| formula | system | method | clamped static relative permittivity perpendicular to the c axis | ε_zz (static, z ∥ c) at constant strain |
|---|---|---|---|---|
| wurtzite Al0.67Sc0.33N co-doped with Ti on 4.17% of cation sites and C on 4.17% of anion sites | cell and ions relaxed to zero stress, single Al30Sc16Ti2C2N46 SQS cell | r2SCAN+rVV10 | 9.94 | 14.09 |